Simulation summary

According to ωB97X-D3(BJ), the transition state of the oxygen-transfer reaction Ir(CH₂CHCH₂)(CO)₃ + N₂O → IrO(CH₂CHCH₂)(CO)₃ + N₂ in the gas phase (singlet PES, step 1/2) has a N-O distance (bond that the reaction breaks) of 1.61 Å, a N-O Mayer bond order (bond that the reaction breaks) of 0.60, a Ir-O distance (bond that the reaction forms) of 2.51 Å and a Ir-O Mayer bond order (bond that the reaction forms) of 0.24.
At the ωB97X-D3(BJ) level, the transition state of the gas-phase oxygen transfer Rh(hfac)(CO)2 + N2O → RhO(hfac)(CO)2 + N2 (triplet path; hfac: hexafluoroacetylacetonate) shows a N-O distance (breaking bond) of 1.52 Å, a N-O Mayer bond order (breaking bond) of 0.75, a Rh-O distance (forming bond) of 2.13 Å and a Rh-O Mayer bond order (forming bond) of 0.71.
According to ωB97X-D3(BJ), the transition state of the oxygen-transfer reaction Rh(CH₂CHCH₂)(CO)₂ + N₂O → RhO(CH₂CHCH₂)(CO)₂ + N₂ in the gas phase (singlet reaction channel) has a N-O distance (breaking bond) of 1.66 Å, a N-O Mayer bond order (breaking bond) of 0.51, a Rh-O distance (forming bond) of 2.19 Å and a Rh-O Mayer bond order (forming bond) of 0.55.